Calculated properties

The initial uptake of GeCl4 with no inhibitor on bare Si(100), with buckled dimers (p(2×2)) versus methylated amorphous SiO2 (a model of SiOCH), with 2.8 Si-CH3 and 1.4 OH per nm² (precursor at 10 Pa) was studied in transition-state theory on HSE06-D3(BJ)//r2SCAN+rVV10 (no better than guessing on published processes) (remark: r2SCAN+rVV10 missed its lab check on sticking probabilities; first steps on ideal surfaces, not a film's selectivity; one patch of a glass that a learned potential made; the slab may have a lower form; this approach missed its lab check on selectivity; uptake on bare Si may be too low), where its log10 R_uptake(bare Si) − log10 R_uptake(SiOCH) at 400 °C equals 8.1, its log10 R_uptake(bare Si) − log10 R_uptake(SiOCH) at 500 °C equals 7.3 and its log10 R_uptake(bare Si) − log10 R_uptake(SiOCH) at 600 °C equals 6.6.